| compound | symmetry | system | theory | remark | surface energy [J/m²] |
|---|---|---|---|---|---|
| RhPt2Pd8(001) | C2/m, No. 12 | 17.7 Å film | SOGGA | doubtful: it includes the strain energy of another functional's geometry | 2.3 |